DFT results

HNEtMe adsorbed on bare NiSi(010), in the setting Pnma, whose b is the shortest axis, coverage 0.89 per nm², intact; vdW-DF2 (remark: the thin slab distorts; the surface is metastable, as it has a lower form); shortest N_ads–Si_surf bond distance: 2.07 angstrom